When SrMg2Sb2O8 (R-3) is calculated with PBEsol, the computed bandgap energy is 1.72 eV.
We ran CAM-B3LYP on Pt5PdS12 (C2/m) (-0.8% uniaxial strain along [100]) and found that its computed bandgap energy is 3.66 eV.
When Heusler TiCo2Al (Fm-3m) (+3% uniaxial strain along [001], other dimensions held) is calculated with PBEsol, the computed bandgap energy is 0.00 eV.
We ran LDA on Ti3Co2NiSi3 (Cm) and found that its computed bandgap energy is 0.00 eV.
When Ag2ScAlO4 (P2/m) is calculated with revM11, the computed bandgap energy is 8.93 eV.
When UAsTe (P4/nmm) is calculated with LDA, the computed bandgap energy is 0.00 eV. Experimentally, UAsTe (UGeTe type, I4/mmm) has a band gap of 0 eV (metallic, no gap).
When TeO2 (Ima2) is calculated with HSE06, the computed bandgap energy is 3.89 eV. Experimentally, TeO2 (amorphous) has an optical gap of 3.79 eV (bulk glass).
We ran RS-DDH on Ca3GeO5 (P-43m) and found that its computed bandgap energy is 5.01 eV.
We ran HSE06 on GaBSi4As2 (I-4) and found that its computed bandgap energy is 0.60 eV.
When NbPtSe2Te2 (P-3m1) is calculated with HSE06, the computed bandgap energy is 0.00 eV.
We ran HSE06 on Ti3Au2In (P4/mmm) and found that its computed bandgap energy is 0.00 eV.
We ran BEEF-vdW on ScNi3Si2 (P6/mmm) (on the lattice of YNi3Si2) and found that its computed bandgap energy is 0.00 eV.
When ordered In0.125Ga0.625Al0.25As (C2) is calculated with HSE06, the computed bandgap energy is 1.41 eV.
When ordered Bi2S0.5Se0.5Te2 (Cm) is calculated with HSEsol, the computed bandgap energy is 1.06 eV.
We ran HSE06 on ordered PbZnSe1.5Te0.5 (P3m1) and found that its computed bandgap energy is 0.99 eV.
We ran LDA on Ir8Ni (I4/mmm) (-1% biaxial strain in the (110) plane) and found that its computed bandgap energy is 0.00 eV.